{"formula": "an S vacancy with added F near the interface of amorphous HfO2 on monolayer WS2", "case": "1.5 Å into the monolayer WS2 from interface 1", "xc": "HSE06+D3(BJ)", "remark": "one site in one model; a metastable level; this method missed its lab check", "transition level above valence band of monolayer WS2 (0/-1) [eV]": 1.80}